{"formula": "monoclinic Ca2Ni2Zn", "sg": "C2/c", "xc": "DFT-r2SCAN", "Im ε_inter at ħω = 0.5 eV": 71, "Im ε_inter at ħω = 0.75 eV": 39, "Im ε_inter at ħω = 1 eV": 30, "Im ε_inter at ħω = 1.25 eV": 27, "Im ε_inter at ħω = 1.5 eV": 24, "Im ε_inter at ħω = 2 eV": 18}
{"formula": "monoclinic Rh3Cu7", "sg": "C2/m", "xc": "DFT-r2SCAN", "reflectivity (450 nm) [%]": 60, "reflectivity (550 nm) [%]": 63, "reflectivity (633 nm) [%]": 66, "reflectivity (650 nm) [%]": 67}